Computed values

We ran HSE on Pb4GeS2Se3 (R-3m) and found that its computed band gap is 0.68 eV.
When C8H10N2O3 (Cc) is calculated with r²SCAN+D3(BJ), the computed band gap is 2.86 eV.
When SnCoMnTi (F-43m) is calculated with GGA-PBEsol, the computed band gap is 0.00 eV.
When InHg2CuS4 (Cm) is calculated with revTPSS, the computed band gap is 0.00 eV.
We ran sX-LDA on Be5Cd3S4Se4 (P3m1) (pressurized to 4 GPa) and found that its computed band gap is 1.27 eV.
We ran HSEsol on Ir7CoRu4 (C2) and found that its computed band gap is 0.00 eV.
When Co2Ru3 (I4/mmm) is calculated with r²SCAN-L, the computed band gap is 0.00 eV.
When CSe2 (P42/mnm) ([110], [001] shear strain component = +1.5%) is calculated with HSE06+D3, the computed band gap is 3.26 eV.